Calculated properties

* K2H2AlOF5 [Cmcm], point defect Co_Al, 1 of 4 replaced: r2SCAN meta-GGA cell spin magnetic moment 4 μB, largest atomic spin magnetic moment 3.166 μB
* 2H-YCuO2 [P63/mmc], point defect Sb_Cu, 1 of 8 replaced: DFT-LDA (remark: doubtful: the moment doesn't fit the electron count, so bands are partly filled on this k-mesh) cell spin magnetic moment 0.879 μB, largest atomic spin magnetic moment 0.208 μB